Calculated properties

[DFT-LDA] B2 iron monosilicide: ν_VRH = 0.294, polycrystalline longitudinal sound velocity = 7.994 km/s, transverse elastic wave velocity in the polycrystal = 4.316 km/s, Debye temperature derived from elastic moduli = 667.1 K [expt.: FeSi (phase not stated): Debye temperature 680 K (from elastic constants, calculated from measured elastic constants)]
[HSE06+D3(BJ)] MgVI3Br (C2/m): ν_VRH = 0.253
[GGA-PBEsol] Al2CNSc6 (Fm-3m): ν_VRH = 0.180, polycrystalline longitudinal sound velocity = 8.315 km/s, transverse elastic wave velocity in the polycrystal = 5.193 km/s, Debye temperature derived from elastic moduli = 659.2 K
[GGA-PBEsol] lithium rubidium sulfate (RbLiSO4) (F-43m): ν_VRH = 0.345, polycrystalline longitudinal sound velocity = 4.717 km/s, transverse elastic wave velocity in the polycrystal = 2.293 km/s, Debye temperature derived from elastic moduli = 302.0 K
[GGA-PBEsol] calcium scandate (CaSc2O4) (Fd-3m): ν_VRH = 0.342, polycrystalline longitudinal sound velocity = 7.761 km/s, transverse elastic wave velocity in the polycrystal = 3.803 km/s, Debye temperature derived from elastic moduli = 539.3 K
[HSE] NaTaF6 (Fm-3m): ν_VRH = 0.311
[GGA-PBEsol] AuCa2P (Fm-3m): ν_VRH = 0.256, polycrystalline longitudinal sound velocity = 4.294 km/s, transverse elastic wave velocity in the polycrystal = 2.459 km/s, Debye temperature derived from elastic moduli = 291.1 K
[GGA-PBEsol] Ir7Ga (Fm-3m): ν_VRH = 0.274, polycrystalline longitudinal sound velocity = 5.342 km/s, transverse elastic wave velocity in the polycrystal = 2.980 km/s, Debye temperature derived from elastic moduli = 409.6 K
[GGA-PBEsol] MgNi3S4 (P-43m): ν_VRH = 0.299, polycrystalline longitudinal sound velocity = 4.603 km/s, transverse elastic wave velocity in the polycrystal = 2.464 km/s, Debye temperature derived from elastic moduli = 322.6 K
[GGA-PBEsol] K2O6SnW (Fm-3m): ν_VRH = 0.244, polycrystalline longitudinal sound velocity = 7.080 km/s, transverse elastic wave velocity in the polycrystal = 4.119 km/s, Debye temperature derived from elastic moduli = 583.1 K
[HSEsol+SOC] Zr3TiN (Pm-3m): ν_VRH = 0.251, polycrystalline longitudinal sound velocity = 6.665 km/s, transverse elastic wave velocity in the polycrystal = 3.842 km/s, Debye temperature derived from elastic moduli = 487.9 K
[GGA-PBEsol] Mo2PtNi (Pmm2): ν_VRH = 0.305, polycrystalline longitudinal sound velocity = 5.836 km/s, transverse elastic wave velocity in the polycrystal = 3.089 km/s, Debye temperature derived from elastic moduli = 427.3 K
[GGA-PBEsol] AlCuPdZr (F-43m): ν_VRH = 0.391, polycrystalline longitudinal sound velocity = 5.120 km/s, transverse elastic wave velocity in the polycrystal = 2.164 km/s, Debye temperature derived from elastic moduli = 291.9 K
[GGA-PBEsol] Al2CoNi (Cm): ν_VRH = 0.275, polycrystalline longitudinal sound velocity = 6.986 km/s, transverse elastic wave velocity in the polycrystal = 3.890 km/s, Debye temperature derived from elastic moduli = 567.1 K
[GGA-PBEsol] Ti3HfIn2 (P4/mmm): ν_VRH = 0.270, polycrystalline longitudinal sound velocity = 4.811 km/s, transverse elastic wave velocity in the polycrystal = 2.700 km/s, Debye temperature derived from elastic moduli = 336.1 K
[GGA-PBEsol] IrPtW2 (P4/mmm): ν_VRH = 0.261, polycrystalline longitudinal sound velocity = 5.384 km/s, transverse elastic wave velocity in the polycrystal = 3.063 km/s, Debye temperature derived from elastic moduli = 412.3 K
[GGA-PBEsol] CHf3Ta (Pm-3m): ν_VRH = 0.277, polycrystalline longitudinal sound velocity = 4.575 km/s, transverse elastic wave velocity in the polycrystal = 2.542 km/s, Debye temperature derived from elastic moduli = 323.3 K
[GGA-PBEsol] AgAuNi2 (P2/m): ν_VRH = 0.347, polycrystalline longitudinal sound velocity = 4.498 km/s, transverse elastic wave velocity in the polycrystal = 2.180 km/s, Debye temperature derived from elastic moduli = 304.4 K
[GGA-PBEsol] IrPt2Fe (Pmmm) (remark: not the ground state): ν_VRH = 0.322, polycrystalline longitudinal sound velocity = 4.698 km/s, transverse elastic wave velocity in the polycrystal = 2.408 km/s, Debye temperature derived from elastic moduli = 333.1 K
[GGA-PBEsol] H6LuNaRu (F-43m): ν_VRH = 0.217, polycrystalline longitudinal sound velocity = 4.778 km/s, transverse elastic wave velocity in the polycrystal = 2.871 km/s, Debye temperature derived from elastic moduli = 456.5 K
[GGA-PBEsol] LaPtSb (F-43m): ν_VRH = 0.347, polycrystalline longitudinal sound velocity = 3.796 km/s, transverse elastic wave velocity in the polycrystal = 1.838 km/s, Debye temperature derived from elastic moduli = 208.2 K
[GGA-PBEsol] CoCuNi (Imm2): ν_VRH = 0.310, polycrystalline longitudinal sound velocity = 5.944 km/s, transverse elastic wave velocity in the polycrystal = 3.119 km/s, Debye temperature derived from elastic moduli = 471.3 K
[GGA-PBEsol] MoNb2Ta (C2/m): ν_VRH = 0.398, polycrystalline longitudinal sound velocity = 4.893 km/s, transverse elastic wave velocity in the polycrystal = 2.017 km/s, Debye temperature derived from elastic moduli = 264.9 K
[GGA-PBEsol] cesium hexachloroplatinate (Cs2PtCl6) (Fm-3m): ν_VRH = 0.258, polycrystalline longitudinal sound velocity = 2.214 km/s, transverse elastic wave velocity in the polycrystal = 1.265 km/s, Debye temperature derived from elastic moduli = 135.4 K